Calculated properties

PBE0-D3(BJ)//ωB97X-D3(BJ) predicts that the gas-phase dissociation Hf(NHtBu)(OMe)3 → Hf(OMe)3 + NHtBu (remark: not checked against measurements) has a bond dissociation energy (BDE) at 0 K of 4.15 eV.
CCSD(T)//ωB97X-D3(BJ) predicts that the homogeneous gas-phase protolytic reaction between SiH₃CH₃ and H₂ producing SiH₄ and CH₄ (remark: the same calculation in ωB97M-V missed its lab check on activation energies) has a ΔH‡(298 K) relative to separated reactants on the singlet surface of 312.7 kJ mol⁻¹.
HSE gives the Al–O complex (Al(Zn)–Oᵢ) in InGaZnO₄ [P2/m] (no cation disorder, net spin moment per supercell 1 μB in charge state 0 and 0 μB in charge state -1) (remark: one charge is never the lowest (negative U); such barriers missed their lab check, and real ones can be far lower) a classical activation energy for electron capture at charge 0, from the CC diagram of 0.05 eV, a non-radiative electron-capture barrier by Marcus theory, starting from charge state 0 of 0.02 eV, a ΔE_b for hole capture, q = -1 (classical, from potential energy curves along the configuration coordinate) of 0.11 eV and a Marcus activation energy for hole capture by the defect in charge state -1 of 0.01 eV.
HSE06 ΔSCF on r2SCAN+rVV10 geometries gives an In atom (bonded to 3 C, and to O of the surface) of intact adsorbed InMe3 on hydroxylated monoclinic ZrO2(-111), with 4.5 bridging OH per nm² (coverage 0.75 per nm²) (remark: its lab check passed, but had no case like this; its calibration, in a metal, may not carry over; a bond of the surface opens) a binding energy E_b of the indium 3d5/2 level with respect to the vacuum level of the surface without adsorbates (calibrated to one measured line) of 448.49 eV.
harmonic transition-state theory on r2SCAN+rVV10//rev-vdW-DF2 predicts that CH₂CHCH(ads) → CHCHCH(ads) + H(ads) on the Rh(100) surface (remark: the same calculation in rev-vdW-DF2 missed its lab check on barriers) has a log10(k_1/s⁻¹), forward step, T = 200 °C of 11.1, a log10(k_1/s⁻¹), forward step, T = 300 °C of 11.5, a log10(k_1/s⁻¹), forward step, T = 400 °C of 11.7 and a log10 of the site-normalized backward rate constant in s⁻¹ at unit coverages, 300 °C of 7.9.
r²SCAN gives Ba on Hf's site next to Ba on Hf's site in monoclinic HfO2 [P21/c] (charge 0, on the O site with 3 Hf at 2.04 to 2.14 Å) a q_Bader(O) averaged over 2 atoms 2.1 Å from the defect center of -0.75 e, a q_Bader(O) averaged over 2 atoms 2.7 Å from the defect center of -1.29 e, a q_Bader(O) averaged over 2 atoms 3.3 Å from the defect center of -0.69 e, a q_Bader(Hf) averaged over 2 atoms 3.7 Å from the defect center of 2.59 e, a q_Bader(O) averaged over 2 atoms 3.7 Å from the defect center of -1.33 e and a q_Bader(Hf) averaged over 2 atoms 4.0 Å from the defect center of 2.65 e.
r2SCAN with a full core hole predicts that an O atom (neighbours Ga at 1.81 Å (which has 4 O), Zn at 1.93 Å (4 O), Zn at 1.93 Å (4 O)) in a-Ga-Zn-O (cation ratio Ga:Zn = 2:1) (quenched, defect-free, sample ID 6, 1 eV broadening applied, energy calibrant: measured ZnO peak) (remark: not checked against measurements; a learned potential made the glass) has an oxygen K-edge photoabsorption cross section at peak 1 of 2 of 1.07 Mb and a cross section at the 2nd of 2 maxima in the O K-edge NEXAFS of 0.43 Mb.
rev-vdW-DF2 predicts that a vertical heterostructure of one ZrSe₂ monolayer on one polar α-In₂Se₃-type Al₂Se₃ monolayer (1×1 ZrSe₂ overlayer on the sixfold side of a 1×1 polar layer strained to match it, polarization directed away from the overlayer) (remark: not checked against measurements) has an out-of-plane electrostatic potential difference Δφ, vacuum above minus below of -1.797 V.